## HfTiFe4 [F-43m]
r²SCAN results
bulk modulus: 151 GPa